Calculated properties

Compound & Symmetry & System & Theory & Remark & Result \\
\hline
gaseous AuMe2(PMe3)⁻ & - & singlet, in loosely held pieces, anion of: dimethyl(trimethylphosphine)gold & ωB97X-D3(BJ) & - & zero-point vibrational energy 5.007 eV \\
alpha-quartz silica & - & Mg_Si–B_Si complex, charge 0, spin 1/2, about C1 symmetry, nucleus: O with 1 O at 1.33 Å and 1 Si at 1.72 Å, 1.33 Å from the atom with the most spin & r2SCAN on HSE06 geometries & - & electric quadrupole interaction constant eQV_zz/h of O-17 -13.7 MHz; net unpaired spin inside the atomic Voronoi polyhedron 0.334 electrons \\
anatase TiO2 & I41/amd & vacancy of Ti next to interstitial H, charge -3, C1 symmetry & r2SCAN & - & H–O bond length at the defect 0.987 Å; H···A distance (A = nearest acceptor faced by the defect H, here O) 1.731 Å; total spin moment m_spin 0 μB \\
O at an interstitial site in amorphous In-Ga oxide (In:Ga = 3:1 at. ratio) & - & avg. over sites & DD-PBE0 & a learned potential made the glass; not checked against measurements, and a related check on crystals missed & (0/-2) charge transition level below the CBM 0.93 eV; (0/-2) charge transition level above the VBM 2.08 eV \\
monoclinic ZrO2 & P21/c & Os on Zr's site, net spin 1 μB at charge -3 and 0 μB at charge -4, in a metastable form at charge -3 & r2SCAN & one charge is never the lowest (negative U); the host also self-traps holes; such values missed their lab check & emission FWHM at 0 K for hole capture in charge state -4 0.49 eV \\
cubic germanium & Fd-3m, cubic & P_Ge at the (111) extrinsic stacking fault, q = 0, incl. its charge carrier as under heavy doping, this site minus the bulk site & r2SCAN (VASP) & not checked against measurements & site energy at 1.2 Å from the fault center (cubic stacking) -0.009 eV; E_site at d = 2.0 Å from the fault center (hexagonal layer) -0.013 eV; E_site at d = 4.5 Å from the fault center (hexagonal layer) -0.025 eV; site energy at 5.3 Å from the fault center (cubic stacking) -0.031 eV; site energy at 8.6 Å from the fault center (cubic stacking) 0.001 eV \\
bare amorphous InGaZnO4 & - & C atom (bonded to 2 O and C) of intact adsorbed acetic acid, coverage 0.86 per nm² & r2SCAN on r2SCAN+rVV10 geometries & one small patch, and a learned potential made the glass; at best metastable, as a reacted form is lower & Bader effective charge of carbon in the ground state 1.63 e \\
a shorted capacitor of polar (Pca21) ZrO2 (001) between Rh(111) electrodes & - & 8 cation planes thick, fcc Rh strained to fit the film, abrupt single-domain model, polarization counted from cubic fluorite, planes counted from the interface that the polarization points away from & r2SCAN+rVV10 & not checked against measurements & mean cation Bader charge q_Bader in cation plane 1 2.59 e; mean cation Bader charge q_Bader in cation plane 2 2.68 e; mean cation Bader charge q_Bader in cation plane 3 2.68 e; mean cation Bader charge q_Bader in cation plane 4 2.68 e; mean cation Bader charge q_Bader in cation plane 5 2.68 e; mean cation Bader charge q_Bader in cation plane 6 2.68 e \\
gaseous TaCl3(NMe2)⁻ & - & singlet, anion of: trichloro(dimethylamido)tantalum & ωB97X-D3(BJ) & a ground state's spin is unsure & Ta partial atomic charge (Hirshfeld) 0.22 e; q_Hirshfeld per Cl atom -0.33 e; Hirshfeld charge of the dimethylamido group -0.23 e \\
isolated Sc⁰–Tl⁰ atom pair & - & lowest-lying state found, central collision (b = 0), energy in the centre-of-mass frame & scalar-relativistic PBE0 & not checked against measurements & internuclear separation at closest approach for E = 300 eV 0.885 Å; internuclear separation at closest approach for E = 1000 eV 0.646 Å; internuclear separation at closest approach for E = 3000 eV 0.4568 Å \\
wurtzite AlN & P63mc & P on N's site & G0W0@r2SCAN + r2SCAN relaxation energies & the host's gap may be too narrow; not converged with the cell's size; not checked against measurements & (+1/0) charge transition level above the VBM 1.14 eV \\
amorphous In-Ga-Zn-O (In:Ga:Zn = 2:1:2) & - & In atom (bonded to 5 O; 3.79 Å from the defect) at interstitial H (charge +1; as a hydroxyl; nearest metals Zn at 2.4 Å, In at 2.5 Å, Ga at 2.5 Å, Ga at 2.5 Å and Zn at 2.6 Å) & HSE06 on r2SCAN geometries & such values missed their lab check, which had only other elements; a learned potential made the glass & C_Q(¹¹⁵In) 113 MHz \\
Al(CH3)3/NiAl(110) adsorption system (Al/Ni-terminated, 3.2 CH2CHCH2/nm² preadsorbed) & - & periodic surface cell of 0.94 square nanometres & rev-vdW-DF2 & - & closest Al(ads)–Ni(surf) contact 2.89 Å; longest Al-C bond length in the adsorbate 2.02 Å \\
the aqueous cleavage of the Si-O bond of Si(OH)3-OSn(OH)3 (a cluster model of a silicate of Sn) by HF2⁻ & - & 3 further explicit waters, etchant at 1 mol/L, associative path & ωB97M-V/SMD//B3LYP-D4 & this method missed its lab check; the change with temperature is unreliable; the metal has fewer neighbors than in many solids, so may react far more easily than its film; the metal may hold too few waters; forms with a further bridge, which can be much lower, were left out & Gibbs free energy barrier at 80 °C (largest rise from the reactants or any preceding minimum) 43.6 kJ/mol; log10 of the Eyring rate constant per bond (s⁻¹) at 80 °C and 1 M etchant 6.4 \\
Sn–O hydrolysis (cluster: Sn(OH)3-OSn(OH)3, model for: SnO2, reagent and solvent: water) & - & 1 further explicit water, in pure water, hydrolysis & ωB97M-V/SMD//B3LYP-D4 & this method missed its lab check; the metal has fewer neighbors than in many solids, so may react far more easily than its film; the metal may hold too few waters; ωB97M-V's barriers on metals are below measured ones; forms with a further bridge, which can be much lower, were left out & gas-phase electronic contribution to ΔG‡ at 25 °C 34.8 kJ/mol; implicit-solvent correction to the activation free energy at 25 °C -3.7 kJ/mol; zero-point correction to the Gibbs free energy barrier at 25 °C 0.5 kJ/mol; thermal enthalpy part of the Gibbs energy barrier at 25 °C -1.5 kJ/mol; entropic barrier −TΔS‡ at 25 °C 1.8 kJ/mol \\
amorphous indium zinc oxide with an atomic In:Zn ratio of 2:1 & - & In atom (bonded to 4 O and 1 H; to 6 O without the defect; 2.12 Å from the defect) at an O vacancy holding one H (charge +1; as H on metal; the missing O was bonded to 3 In; nearest metals In at 1.8 Å, In at 2.1 Å, In at 3.5 Å, In at 3.6 Å and In at 3.6 Å) & LAK on r2SCAN geometries & such values missed their lab check, which had only other elements; a learned potential made the glass; includes a lasting rearrangement of the glass & C_Q(¹¹⁵In) -212 MHz \\